Calculations on AgC2O2 (space group P21/c, monoclinic) with PBEsol yield a low-frequency dielectric constant of 7.0.

With PBEsol, we obtain for a (100) slab of LaRhScSi2 (space group I-4m2, tetragonal) (8.3 Å film) a workfunction of 3.46 eV.